Relaxed structures from a DFT study of interstitial O near the interface of HfSiO4 on Si(001)

They can include metastable forms and reference structures, such as a clean host or a free molecule. Learned potentials proposed many of the starting structures, and made any amorphous part.

A periodic cell (H4Hf19O89Si123, charge -2), relaxed in r2SCAN:
235
Lattice="10.8885 0 0 0 10.8885 0 -1.2979 0.0441 32.6726" pbc="T T T"
O 1.218 3.96 0.111
O 9.281 1.505 0.172
Si 4.575 5.615 0.272
Si 0.256 5.243 0.499
Si 5.67 10.272 0.474
Si 10.402 0.44 0.726
Si 8.111 2.555 0.653
Si 2.521 7.91 0.713
Si 7.562 8.799 0.735
Si 2.286 2.902 0.802
O 5.923 6.309 0.782
Si 6.498 1.289 1.794
Si 9.335 4.228 1.776
Si 3.883 9.492 1.85
Si 3.807 4.178 1.971
Si 6.675 7.087 2.028
Si 9.288 9.701 1.969
Si 1.079 1.447 2.102
Si 1.102 6.758 2.105
Si 2.522 0.003 3.239
Si 5.231 2.749 3.181
Si 7.994 5.555 3.213
Si 7.882 0.107 3.334
Si 10.605 2.89 3.328
Si 10.602 8.236 3.284
Si 2.511 5.484 3.441
Si 5.151 8.215 3.386
Si 3.848 1.422 4.596
Si 6.603 4.143 4.552
Si 1.134 9.572 4.625
Si 9.251 1.489 4.664
Si 1.102 4.144 4.741
Si 9.271 6.882 4.671
Si 6.538 9.607 4.693
Si 3.841 6.867 4.767
Si 5.178 0.094 6.011
Si 10.647 0.079 5.95
Si 2.477 2.736 6.003
Si 7.906 2.827 6.009
Si 5.247 5.469 5.989
Si 10.634 5.537 6.036
Si 2.455 8.242 6.046
Si 7.896 8.22 6.017
Si 3.852 4.121 7.334
Si 9.287 9.6 7.326
Si 1.106 1.397 7.374
Si 6.551 1.448 7.357
Si 9.27 4.167 7.387
Si 6.56 6.843 7.391
Si 1.098 6.882 7.391
Si 3.825 9.611 7.386
Si 2.458 0.057 8.744
Si 7.914 0.058 8.669
Si -0.255 2.779 8.708
Si 5.199 2.789 8.705
Si 2.482 5.496 8.67
Si -0.268 8.246 8.703
Si 5.181 8.218 8.717
Si 7.917 5.504 8.755
Si 1.134 4.148 10.048
Si 3.852 1.435 10.061
Si 9.244 1.41 10.051
Si 6.537 4.132 10.098
Si 3.803 6.849 10.069
Si 9.277 6.894 10.081
Si 1.093 9.563 10.087
Si 6.573 9.583 10.059
Si -0.295 0.038 11.383
Si 5.209 0.065 11.391
Si 7.874 2.732 11.427
Si 2.515 2.81 11.392
Si -0.229 5.521 11.376
Si 5.169 5.508 11.421
Si 2.445 8.192 11.437
Si 7.907 8.224 11.438
Si 1.127 1.405 12.633
Si 9.272 4.146 12.666
Si 3.853 9.585 12.723
Si 3.853 4.148 12.83
Si 1.09 6.834 12.833
Si 6.518 6.864 12.782
Si 9.254 9.591 12.812
Si 6.512 1.382 12.855
Si -0.206 2.781 13.901
Si 2.457 0.065 13.981
Si 7.875 5.425 14.021
Si 5.188 8.276 14.123
Si 5.17 2.764 14.229
Si 2.486 5.497 14.187
Si -0.302 8.204 14.16
Si 7.871 10.891 14.21
Si 9.347 1.483 15.281
Si 1.076 4.048 15.396
Si 9.105 6.841 15.416
Si 1.171 9.604 15.396
Si 3.674 1.394 15.491
Si 3.876 6.896 15.521
Si 6.629 4.093 15.551
Si 6.539 9.507 15.673
Si -0.489 5.302 16.538
Si -0.104 0.235 16.596
Si 5.641 5.892 16.671
Si 8.371 2.991 16.76
Si 7.331 7.553 16.841
Si 2.751 8.535 16.775
Si 4.906 10.795 16.79
Si 2.033 2.468 16.86
O 9.38 4.214 17.245
O 0.914 1.309 17.424
O 3.854 9.647 17.53
H 9.993 10.365 17.598
O 0.333 6.17 17.651
O 5.359 0.822 18.091
O 8.193 2.071 18.081
H 5.263 5.539 18.063
O 2.096 8.19 18.255
O 2.406 3.009 18.352
O 7.622 7.545 18.475
Hf 0.577 7.17 19.262
O 3.136 0.634 19.595
Si 4.767 0.992 19.574
O 9.901 8.556 19.744
O -0.34 0.454 19.815
Hf 3.187 9.398 19.797
Hf 8.814 1.73 19.917
Hf 1.49 2.071 19.884
O 9.796 5.881 19.977
O -0.143 3.245 20.103
O 4.138 7.722 20.097
O 5.07 2.435 20.21
O 4.291 5.033 20.223
O 7.495 0.382 20.273
O 1.912 6.254 20.315
Hf 8.231 7.285 20.313
O 1.262 9.237 20.283
O 8.301 3.638 20.443
O 5.184 10.524 20.439
Si -0.242 9.842 20.468
Si 9.701 4.382 20.682
Si 3.484 6.358 20.717
O 2.662 3.132 21.05
Si 4.194 3.599 20.964
O 7.577 8.975 21.239
Si 6.602 10.349 21.398
O 7.021 6.216 21.622
O 1.355 0.929 21.863
O 3.144 9.734 22.023
O -0.641 9.883 22.033
O 9.312 1.646 22.096
O 9.957 4.72 22.259
O 3.594 6.54 22.303
O 9.267 7.346 22.332
O 4.866 3.864 22.456
O 6.89 0.54 22.624
O 5.712 9.224 22.576
Si 2.635 0.267 22.676
O 3.817 1.313 22.887
Si 7.991 1.64 23.101
Si 9.633 6.012 23.19
Hf 7.313 7.983 23.151
Hf -0.207 0.373 23.279
O 7.283 3.074 23.34
Hf 6.518 5.03 23.27
Hf 4.092 8.182 23.279
O 5.71 6.941 23.862
O 8.222 5.85 24.017
O 2.038 7.966 23.979
Hf 4.587 2.643 24.134
O 1.83 10.871 24.076
O 0.005 6.155 24.169
O 8.868 0.955 24.334
O 7.814 9.09 24.643
Si 1.32 6.782 24.842
O -0.26 9.982 24.92
O 5.695 1.28 24.974
O 5.606 4.364 25.128
O 2.417 5.619 25.149
O 3.004 3.066 25.247
O 3.934 9.152 25.153
Hf 1.715 9.394 25.694
Hf 8.84 10.268 25.774
Si 2.508 4.331 26.128
O 0.961 7.63 26.175
Si 5.893 1.066 26.54
Si 4.489 9.25 26.681
O 7.404 0.592 26.912
O 9.782 1.117 26.932
O 1.052 4.208 26.859
O 4.979 10.739 27.022
O 5.653 8.188 27.059
Hf 5.714 4.4 27.158
O 1.132 10.538 27.207
O 5.646 2.469 27.267
O 3.574 4.548 27.362
O 8.976 9.12 27.39
O 3.137 9.068 27.53
O 7.621 4.707 27.69
Si 0.154 0.706 27.801
O 1.087 1.946 28.336
O 5.162 6.115 28.564
Si 5.787 7.619 28.599
Hf 8.361 1.043 28.669
Hf 0.559 4.058 28.708
O 9.531 3.171 28.833
Si 8.475 8.831 28.893
O 3.506 0.791 29.039
Si 8.627 4.575 28.954
O -0.941 5.573 29.046
O 7.374 7.625 28.976
O -0.635 0.262 29.178
Si 2.264 1.64 29.522
O 5.246 3.783 29.506
O 1.581 5.687 29.53
O 7.822 10.203 29.453
Hf 3.621 4.967 29.569
O 4.895 8.512 29.589
Hf 3.348 9.741 29.712
O 7.147 2.032 29.787
O 2.355 3.26 29.781
O -1.084 8.459 29.818
O 1.62 8.743 29.985
O 7.703 4.522 30.29
Si 6.528 3.374 30.416
Hf 0.208 6.987 30.438
O 1.548 0.643 30.587
Hf 0.152 10.085 30.762
O 3.676 5.128 31.469
O 3.891 10.257 31.581
O -0.943 6.086 31.738
O 6.116 3.202 31.958
H 6.642 8.268 32.083
O 0.324 8.467 32.095
O -1.038 10.87 32.05
H 1.712 2.269 32.371
O 2.099 6.773 32.571

A periodic cell (H4Hf19O89Si123, charge +1, net moment 1 μB), relaxed in r2SCAN:
235
Lattice="10.8885 0 0 0 10.8885 0 -1.2979 0.0441 32.6726" pbc="T T T"
O 1.221 3.958 0.087
O 9.278 1.51 0.165
Si 4.63 5.603 0.267
Si 0.266 5.249 0.449
Si 5.658 10.282 0.432
Si 8.108 2.567 0.623
Si 10.394 0.435 0.7
Si 2.546 7.929 0.686
Si 7.549 8.801 0.676
Si 2.291 2.896 0.757
O 6.039 6.171 0.786
Si 9.345 4.235 1.738
Si 6.497 1.29 1.757
Si 3.878 9.521 1.828
Si 3.807 4.17 1.938
Si 9.274 9.691 1.928
Si 6.709 7.073 1.981
Si 1.078 1.449 2.065
Si 1.113 6.763 2.058
Si 5.231 2.75 3.149
Si 2.521 0.02 3.217
Si 8.022 5.561 3.198
Si 10.608 8.234 3.24
Si 7.877 0.101 3.294
Si 10.606 2.892 3.292
Si 5.152 8.208 3.326
Si 2.506 5.478 3.401
Si 6.607 4.147 4.508
Si 3.852 1.428 4.566
Si 9.251 1.482 4.615
Si 9.293 6.885 4.645
Si 1.133 9.573 4.58
Si 6.538 9.594 4.642
Si 1.102 4.141 4.701
Si 3.845 6.863 4.711
Si 10.644 0.075 5.922
Si 5.18 0.08 5.979
Si 2.478 2.741 5.982
Si 7.906 2.821 5.975
Si 5.248 5.469 5.957
Si 10.64 5.53 6.02
Si 2.457 8.237 6.007
Si 7.899 8.22 5.991
Si 1.105 1.395 7.338
Si 6.552 1.438 7.316
Si 3.854 4.126 7.302
Si 3.825 9.603 7.348
Si 9.286 9.599 7.295
Si 9.268 4.158 7.354
Si 6.56 6.841 7.355
Si 1.107 6.88 7.358
Si 2.456 0.05 8.728
Si 7.912 0.054 8.658
Si -0.258 2.771 8.699
Si 5.196 2.783 8.686
Si 2.486 5.495 8.664
Si 7.913 5.496 8.74
Si -0.266 8.241 8.688
Si 5.181 8.215 8.705
Si 3.848 1.427 10.038
Si 9.242 1.403 10.036
Si 1.133 4.142 10.026
Si 6.568 9.581 10.038
Si 6.533 4.124 10.076
Si 3.806 6.848 10.055
Si 9.277 6.885 10.055
Si 1.092 9.558 10.068
Si -0.299 0.029 11.393
Si 5.202 0.06 11.397
Si 7.869 2.726 11.433
Si 2.512 2.805 11.4
Si -0.231 5.513 11.381
Si 5.163 5.495 11.428
Si 2.443 8.191 11.446
Si 7.904 8.216 11.437
Si 1.123 1.398 12.634
Si 9.266 4.141 12.664
Si 3.851 9.578 12.726
Si 6.504 1.378 12.85
Si 3.848 4.142 12.835
Si 1.089 6.825 12.829
Si 6.511 6.858 12.773
Si 9.248 9.578 12.806
Si -0.218 2.774 13.944
Si 2.452 0.06 14.022
Si 7.87 5.417 14.056
Si 2.481 5.491 14.217
Si -0.307 8.188 14.175
Si 5.178 8.26 14.159
Si 7.859 10.88 14.218
Si 5.165 2.761 14.254
Si 9.328 1.458 15.292
Si 1.072 4.046 15.422
Si 9.1 6.84 15.434
Si 1.159 9.575 15.404
Si 3.678 1.398 15.512
Si 6.615 4.089 15.579
Si 3.863 6.882 15.559
Si 6.536 9.509 15.685
Si -0.13 0.198 16.612
Si -0.488 5.311 16.596
Si 5.629 5.881 16.724
Si 8.368 2.97 16.806
Si 2.734 8.534 16.837
Si 4.9 10.793 16.831
Si 2.015 2.451 16.911
Si 7.327 7.553 16.893
O 9.373 4.206 17.246
O 0.899 1.278 17.364
O 3.855 9.64 17.503
H 9.976 10.335 17.622
O 0.332 6.199 17.665
O 5.353 0.815 18.115
O 8.205 2.031 18.092
H 5.26 5.524 18.115
O 2.056 8.224 18.288
O 2.368 2.984 18.389
O 7.619 7.544 18.498
Hf 0.562 7.176 19.325
O 3.124 0.63 19.605
Si 4.757 0.989 19.607
O -0.339 0.442 19.834
O 9.882 8.562 19.767
Hf 3.173 9.411 19.936
Hf 8.811 1.706 19.969
Hf 1.492 2.086 20.003
O 9.794 5.878 19.989
O -0.137 3.251 20.139
O 4.136 7.723 20.068
O 5.062 2.44 20.214
O 4.304 5.035 20.221
O 7.472 0.375 20.293
O 1.924 6.251 20.318
O 1.236 9.198 20.35
O 8.299 3.63 20.425
Hf 8.219 7.278 20.372
Si -0.262 9.835 20.512
O 5.165 10.524 20.473
Si 9.689 4.38 20.705
Si 3.5 6.362 20.719
Si 4.217 3.615 20.989
O 2.677 3.164 21.101
O 7.567 8.975 21.268
Si 6.589 10.345 21.44
O 7.015 6.211 21.639
O 1.36 0.929 21.887
O 9.303 1.646 22.102
O 3.133 9.736 22.058
O -0.664 9.895 22.07
O 9.924 4.717 22.28
O 3.61 6.555 22.298
O 9.267 7.345 22.333
O 4.887 3.87 22.472
O 6.884 0.551 22.647
O 5.699 9.224 22.601
Si 2.635 0.275 22.723
O 3.822 1.317 22.886
Si 7.991 1.646 23.123
Si 9.63 6.019 23.21
Hf 7.313 7.983 23.191
Hf -0.214 0.373 23.328
Hf 6.527 5.019 23.313
Hf 4.106 8.163 23.335
O 7.313 3.092 23.356
O 5.709 6.942 23.899
O 8.218 5.889 24.04
O 2.045 7.971 23.999
O 1.823 10.887 24.111
Hf 4.561 2.654 24.155
O 0.011 6.162 24.169
O 8.875 0.964 24.348
O 7.795 9.118 24.653
Si 1.324 6.783 24.854
O -0.267 9.98 24.944
O 5.678 1.296 24.981
O 5.588 4.363 25.129
O 2.422 5.619 25.147
O 3.927 9.174 25.169
O 2.974 3.058 25.254
Hf 1.707 9.39 25.729
Hf 8.828 10.277 25.8
Si 2.487 4.332 26.128
O 0.962 7.622 26.192
Si 5.882 1.082 26.546
Si 4.492 9.27 26.691
O 1.025 4.22 26.844
O 7.394 0.608 26.909
O 9.769 1.121 26.931
O 4.974 10.756 27.037
O 5.646 8.202 27.071
Hf 5.697 4.414 27.166
O 5.644 2.484 27.276
O 1.098 10.508 27.255
O 3.55 4.542 27.366
O 8.941 9.118 27.399
O 3.132 9.083 27.534
O 7.6 4.734 27.684
Si 0.132 0.71 27.809
O 1.074 1.953 28.321
O 5.13 6.127 28.561
Si 5.759 7.628 28.61
Hf 8.336 1.068 28.669
Hf 0.539 4.059 28.691
O 9.51 3.196 28.824
Si 8.607 4.601 28.942
Si 8.427 8.852 28.9
O 3.498 0.802 29.024
O -0.96 5.601 29.023
O 7.341 7.637 29.006
O -0.667 0.295 29.192
Si 2.253 1.649 29.503
O 5.231 3.801 29.498
Hf 3.596 4.975 29.549
O 1.561 5.696 29.512
O 7.785 10.229 29.453
O 4.859 8.518 29.598
Hf 3.313 9.747 29.671
O 7.136 2.053 29.804
O 2.332 3.266 29.775
O -1.124 8.487 29.818
O 1.58 8.736 29.936
O 7.69 4.551 30.286
Si 6.515 3.403 30.406
Hf 0.168 6.998 30.351
O 1.541 0.634 30.562
Hf 0.143 10.083 30.731
O 3.656 5.117 31.459
O 3.859 10.268 31.564
O -0.939 6.095 31.707
O 6.105 3.231 31.955
H 6.646 8.277 32.029
O 0.358 8.447 32.065
O -1.034 10.844 32.055
H 1.716 2.251 32.338
O 2.229 6.834 32.659

A periodic cell (H4Hf19O89Si123), relaxed in r2SCAN:
235
Lattice="10.8885 0 0 0 10.8885 0 -1.2979 0.0441 32.6726" pbc="T T T"
O 9.24 1.429 0.145
O 1.201 3.942 0.058
O 3.563 6.782 0.062
Si 7.639 8.992 0.339
Si 0.252 5.233 0.449
Si 4.735 5.671 0.444
Si 5.628 10.315 0.411
O 7.322 7.388 0.535
Si 8.112 2.519 0.631
Si 10.376 0.385 0.712
Si 2.26 2.872 0.739
Si 2.555 7.925 0.708
Si 9.344 4.184 1.735
Si 6.423 6.687 1.736
Si 6.475 1.281 1.768
Si 3.872 9.53 1.82
Si 3.786 4.11 1.931
Si 9.226 9.647 1.923
Si 1.056 1.425 2.054
Si 1.101 6.741 2.051
Si 7.889 5.443 3.116
Si 5.183 2.693 3.166
Si 5.204 8.156 3.201
Si 10.551 8.176 3.218
Si 2.483 10.875 3.21
Si 7.857 0.071 3.288
Si 10.596 2.856 3.293
Si 2.494 5.444 3.388
Si 6.56 4.069 4.527
Si 3.806 1.376 4.577
Si 9.235 1.445 4.613
Si 3.872 6.842 4.645
Si 9.186 6.815 4.561
Si 1.09 9.524 4.556
Si 6.518 9.541 4.603
Si 1.083 4.114 4.696
Si 10.625 0.035 5.91
Si 5.223 5.44 5.939
Si 5.154 0.018 5.952
Si 2.449 2.711 5.98
Si 7.886 2.769 5.977
Si 10.576 5.497 5.965
Si 2.455 8.196 5.955
Si 7.869 8.174 5.959
Si 1.079 1.36 7.335
Si 6.523 1.385 7.303
Si 3.828 4.099 7.294
Si 9.243 4.125 7.344
Si 1.075 6.843 7.303
Si 6.535 6.807 7.345
Si 3.796 9.56 7.336
Si 9.261 9.555 7.274
Si 7.89 0.012 8.639
Si 2.448 5.467 8.634
Si 2.438 0.018 8.711
Si -0.282 2.742 8.685
Si 5.178 2.75 8.662
Si 7.894 5.466 8.723
Si -0.276 8.206 8.655
Si 5.156 8.18 8.688
Si 3.83 1.402 10.027
Si 9.218 1.371 10.024
Si 1.11 4.115 10.018
Si 3.774 6.816 10.039
Si 9.265 6.857 10.04
Si 6.547 9.548 10.031
Si 6.513 4.095 10.064
Si 1.069 9.53 10.055
Si 5.189 0.038 11.379
Si 7.851 2.701 11.416
Si 2.498 2.782 11.38
Si -0.248 5.49 11.367
Si 5.142 5.471 11.405
Si 2.423 8.166 11.427
Si 7.894 8.192 11.418
Si -0.315 10.895 11.374
Si 1.106 1.381 12.626
Si 9.249 4.117 12.658
Si 3.834 9.559 12.714
Si 6.49 1.356 12.844
Si 3.831 4.123 12.825
Si 1.071 6.806 12.822
Si 6.498 6.832 12.761
Si 9.234 9.56 12.8
Si -0.228 2.757 13.924
Si 2.442 0.042 14
Si 7.855 5.401 14.039
Si 5.171 8.247 14.138
Si 5.153 2.746 14.239
Si 2.469 5.476 14.203
Si -0.32 8.175 14.164
Si 7.85 10.865 14.209
Si 9.319 1.452 15.291
Si 1.054 4.038 15.416
Si 9.087 6.824 15.431
Si 1.152 9.567 15.4
Si 3.666 1.381 15.504
Si 3.857 6.874 15.547
Si 6.604 4.076 15.573
Si 6.521 9.497 15.685
Si -0.129 0.197 16.605
Si -0.5 5.302 16.582
Si 5.623 5.876 16.712
Si 8.358 2.968 16.792
Si 2.735 8.528 16.822
Si 4.895 10.791 16.824
Si 2.011 2.447 16.887
Si 7.32 7.545 16.886
O 9.361 4.203 17.25
O 0.898 1.276 17.375
O 3.847 9.64 17.525
H 9.979 10.335 17.619
O 0.32 6.182 17.672
O 5.349 0.821 18.11
O 8.198 2.04 18.095
H 5.249 5.521 18.103
O 2.066 8.211 18.283
O 2.372 2.987 18.369
O 7.621 7.538 18.5
Hf 0.569 7.17 19.311
O 3.137 0.644 19.615
Si 4.769 1.001 19.605
O -0.329 0.453 19.834
O 9.897 8.565 19.77
Hf 3.181 9.417 19.892
Hf 8.823 1.723 19.954
Hf 1.502 2.098 19.974
O 9.798 5.887 20.004
O -0.13 3.262 20.142
O 4.141 7.734 20.09
O 5.076 2.448 20.228
O 4.318 5.048 20.248
O 7.494 0.387 20.299
O 1.93 6.254 20.324
O 1.255 9.218 20.339
O 8.307 3.639 20.442
Hf 8.227 7.29 20.366
Si -0.246 9.845 20.506
O 5.185 10.537 20.47
Si 9.698 4.389 20.717
Si 3.501 6.371 20.735
Si 4.225 3.62 21.005
O 2.685 3.17 21.089
O 7.582 8.988 21.271
Si 6.605 10.363 21.44
O 7.029 6.224 21.656
O 1.369 0.948 21.883
O 9.318 1.662 22.102
O 3.153 9.761 22.051
O -0.643 9.905 22.068
O 9.941 4.731 22.293
O 3.605 6.571 22.316
O 9.278 7.361 22.347
O 4.886 3.882 22.497
O 5.719 9.245 22.605
Si 2.649 0.296 22.712
O 6.897 0.572 22.651
O 3.818 1.354 22.911
Si 8.005 1.67 23.119
Si 9.645 6.034 23.221
Hf 7.328 8.002 23.194
Hf -0.199 0.396 23.312
Hf 6.536 5.039 23.328
Hf 4.114 8.193 23.324
O 7.325 3.113 23.367
O 5.72 6.965 23.901
O 2.062 7.998 24.016
O 8.233 5.899 24.055
O 1.837 10.904 24.102
Hf 4.549 2.684 24.193
O 0.03 6.182 24.18
O 8.889 0.993 24.347
O 7.821 9.141 24.659
Si 1.33 6.82 24.876
O 5.652 1.307 25.01
O -0.249 10.019 24.951
O 5.6 4.382 25.165
O 2.434 5.668 25.203
O 3.961 9.209 25.163
O 2.985 3.113 25.321
Hf 1.728 9.433 25.724
Hf 8.848 10.317 25.794
Si 2.509 4.392 26.198
O 0.952 7.677 26.198
Si 5.894 1.098 26.572
Si 4.516 9.268 26.689
O 7.431 0.68 26.903
O 9.814 1.175 26.938
O 1.046 4.288 26.917
O 5.635 8.162 27.073
O 5.049 10.73 27.079
Hf 5.69 4.424 27.21
O 1.175 10.615 27.226
O 5.619 2.494 27.302
O 3.568 4.605 27.439
O 8.966 9.157 27.395
O 3.144 9.105 27.518
O 7.606 4.733 27.725
Si 0.185 0.775 27.814
O 1.109 2.022 28.372
Si 5.777 7.653 28.633
Hf 8.386 1.111 28.664
O 5.162 6.147 28.654
Hf 0.579 4.105 28.763
O 9.549 3.221 28.866
Si 8.454 8.893 28.896
O 3.514 0.853 29.032
Si 8.629 4.615 28.973
O -0.94 5.625 29.046
O 7.362 7.683 29.006
O -0.618 0.315 29.182
O 7.82 10.276 29.438
O 5.239 3.809 29.543
Si 2.287 1.7 29.553
O 1.602 5.724 29.625
O 4.882 8.573 29.597
Hf 3.323 9.79 29.65
Hf 3.657 5.036 29.698
O 7.164 2.081 29.79
O -1.108 8.519 29.823
O 2.381 3.311 29.873
O 1.594 8.782 29.915
O 7.711 4.564 30.319
Si 6.54 3.411 30.428
Hf 0.166 7.024 30.387
O 1.551 0.677 30.584
Hf 0.172 10.108 30.736
O 3.812 10.316 31.541
O 3.908 5.3 31.603
H 6.878 9.236 31.643
O -0.953 6.102 31.715
O 6.118 3.207 31.967
O 0.401 8.43 32.052
O -1.034 10.8 32.069
H 1.681 2.222 32.324

A periodic cell (H4Hf19O89Si123, charge -1, net moment 1 μB), relaxed in r2SCAN:
235
Lattice="10.8885 0 0 0 10.8885 0 -1.2979 0.0441 32.6726" pbc="T T T"
O 1.223 3.96 0.099
O 9.282 1.507 0.168
Si 4.598 5.61 0.269
Si 0.263 5.245 0.479
Si 5.666 10.277 0.456
Si 8.112 2.559 0.641
Si 10.402 0.437 0.714
Si 2.532 7.917 0.7
Si 7.559 8.801 0.712
Si 2.292 2.9 0.783
O 5.971 6.259 0.778
Si 6.5 1.289 1.779
Si 9.342 4.23 1.761
Si 3.883 9.504 1.839
Si 3.81 4.175 1.958
Si 6.691 7.081 2.009
Si 9.286 9.697 1.952
Si 1.083 1.447 2.084
Si 1.108 6.761 2.085
Si 2.524 0.01 3.231
Si 5.233 2.75 3.17
Si 8.008 5.558 3.208
Si 7.884 0.104 3.319
Si 10.609 2.889 3.313
Si 10.608 8.236 3.269
Si 2.511 5.482 3.425
Si 5.154 8.213 3.362
Si 6.607 4.146 4.537
Si 3.852 1.425 4.587
Si 9.255 1.486 4.647
Si 1.137 9.573 4.61
Si 1.105 4.143 4.726
Si 3.846 6.866 4.746
Si 9.283 6.883 4.663
Si 6.541 9.602 4.675
Si 10.649 0.078 5.943
Si 5.183 0.087 6.001
Si 2.479 2.74 5.998
Si 7.909 2.824 5.997
Si 5.249 5.47 5.979
Si 10.639 5.534 6.033
Si 2.459 8.24 6.034
Si 7.9 8.22 6.01
Si 6.555 1.444 7.345
Si 3.855 4.124 7.326
Si 9.29 9.6 7.318
Si 1.109 1.397 7.365
Si 9.272 4.163 7.379
Si 6.562 6.843 7.382
Si 1.104 6.881 7.383
Si 3.828 9.607 7.377
Si 2.461 0.054 8.74
Si 7.916 0.057 8.667
Si -0.254 2.777 8.708
Si 5.201 2.787 8.699
Si 2.486 5.496 8.671
Si -0.264 8.243 8.699
Si 5.184 8.217 8.716
Si 7.919 5.5 8.751
Si 1.136 4.146 10.045
Si 3.854 1.433 10.056
Si 9.246 1.407 10.05
Si 6.538 4.13 10.094
Si 3.807 6.849 10.068
Si 9.28 6.891 10.075
Si 1.094 9.562 10.084
Si 6.575 9.583 10.056
Si -0.293 0.035 11.388
Si 5.21 0.064 11.393
Si 7.874 2.731 11.43
Si 2.518 2.808 11.394
Si -0.227 5.519 11.379
Si 5.169 5.503 11.424
Si 2.446 8.192 11.441
Si 7.91 8.222 11.438
Si 1.128 1.404 12.635
Si 9.272 4.144 12.668
Si 3.855 9.583 12.725
Si 3.852 4.146 12.834
Si 1.091 6.832 12.834
Si 6.519 6.861 12.779
Si 9.255 9.588 12.812
Si 6.512 1.381 12.855
Si -0.207 2.779 13.915
Si 2.458 0.063 13.993
Si 7.875 5.422 14.033
Si 5.187 8.271 14.133
Si 5.169 2.764 14.238
Si 2.485 5.494 14.198
Si -0.302 8.199 14.166
Si 7.87 10.889 14.213
Si 9.344 1.476 15.288
Si 1.073 4.049 15.409
Si 9.105 6.84 15.425
Si 1.171 9.595 15.401
Si 3.678 1.394 15.501
Si 3.874 6.891 15.534
Si 6.624 4.092 15.563
Si 6.539 9.51 15.679
Si -0.108 0.225 16.605
Si -0.489 5.306 16.56
Si 5.639 5.891 16.691
Si 8.37 2.985 16.776
Si 2.748 8.533 16.798
Si 4.905 10.793 16.806
Si 2.03 2.464 16.878
Si 7.331 7.556 16.86
O 9.375 4.214 17.25
O 0.911 1.3 17.412
O 3.856 9.643 17.528
H 9.99 10.356 17.608
O 0.334 6.18 17.659
O 5.358 0.821 18.099
O 8.197 2.058 18.085
H 5.267 5.541 18.085
O 2.085 8.2 18.268
O 2.397 3.003 18.365
O 7.622 7.544 18.484
Hf 0.572 7.171 19.285
O 3.133 0.633 19.599
Si 4.765 0.99 19.585
O -0.34 0.45 19.821
O 9.895 8.558 19.753
Hf 3.183 9.401 19.84
Hf 8.813 1.722 19.933
Hf 1.491 2.076 19.92
O 9.796 5.88 19.983
O -0.141 3.247 20.114
O 4.14 7.721 20.089
O 5.069 2.436 20.212
O 4.295 5.033 20.222
O 7.488 0.379 20.279
O 1.917 6.253 20.319
Hf 8.228 7.282 20.332
O 1.254 9.225 20.304
O 8.3 3.635 20.439
O 5.179 10.523 20.449
Si -0.248 9.84 20.482
Si 9.698 4.381 20.691
Si 3.49 6.358 20.719
Si 4.201 3.603 20.971
O 2.666 3.141 21.066
O 7.575 8.975 21.249
Si 6.599 10.348 21.411
O 7.019 6.215 21.628
O 1.357 0.929 21.868
O 3.141 9.733 22.03
O -0.648 9.887 22.045
O 9.309 1.646 22.098
O 9.948 4.718 22.267
O 3.601 6.542 22.303
O 9.267 7.345 22.333
O 4.872 3.865 22.461
O 6.888 0.544 22.631
O 5.709 9.224 22.584
Si 2.636 0.268 22.686
O 3.82 1.313 22.884
Si 7.992 1.642 23.107
Si 9.632 6.013 23.197
Hf 7.313 7.982 23.164
Hf -0.208 0.375 23.292
O 7.292 3.08 23.345
Hf 6.52 5.026 23.282
Hf 4.097 8.176 23.296
O 5.71 6.942 23.874
O 8.22 5.862 24.025
O 2.04 7.967 23.984
Hf 4.578 2.644 24.139
O 1.829 10.875 24.083
O 0.006 6.158 24.171
O 8.871 0.959 24.337
O 7.809 9.099 24.646
Si 1.322 6.783 24.844
O -0.26 9.982 24.926
O 5.688 1.283 24.975
O 5.6 4.363 25.127
O 2.419 5.619 25.147
O 2.995 3.062 25.247
O 3.932 9.159 25.157
Hf 1.713 9.393 25.702
Hf 8.837 10.272 25.779
Si 2.502 4.331 26.126
O 0.963 7.628 26.18
Si 5.89 1.07 26.54
Si 4.491 9.255 26.683
O 7.402 0.599 26.908
O 9.779 1.12 26.929
O 1.044 4.211 26.852
O 4.981 10.742 27.027
O 5.651 8.19 27.061
Hf 5.709 4.404 27.157
O 1.123 10.528 27.221
O 5.646 2.473 27.268
O 3.567 4.545 27.361
O 8.965 9.121 27.391
O 3.137 9.072 27.532
O 7.615 4.715 27.685
Si 0.148 0.707 27.801
O 1.084 1.948 28.329
O 5.153 6.117 28.563
Si 5.779 7.62 28.601
Hf 8.354 1.052 28.666
Hf 0.553 4.058 28.7
O 9.526 3.18 28.828
Si 8.621 4.584 28.947
Si 8.459 8.839 28.892
O 3.505 0.794 29.032
O -0.946 5.584 29.036
O 7.364 7.628 28.983
O -0.645 0.273 29.18
Si 2.261 1.642 29.513
O 5.242 3.787 29.502
O 1.575 5.69 29.522
O 7.81 10.212 29.451
Hf 3.614 4.969 29.56
O 4.885 8.513 29.591
Hf 3.338 9.741 29.693
O 7.145 2.039 29.791
O 2.349 3.261 29.777
O -1.098 8.469 29.815
O 1.607 8.739 29.965
O 7.699 4.533 30.286
Si 6.525 3.384 30.41
Hf 0.194 6.99 30.402
O 1.546 0.639 30.577
Hf 0.15 10.084 30.748
O 3.67 5.121 31.464
O 3.881 10.26 31.572
O -0.94 6.089 31.724
O 6.115 3.211 31.955
O -1.035 10.861 32.048
H 6.644 8.272 32.062
O 0.337 8.459 32.081
H 1.717 2.263 32.356
O 2.147 6.793 32.601
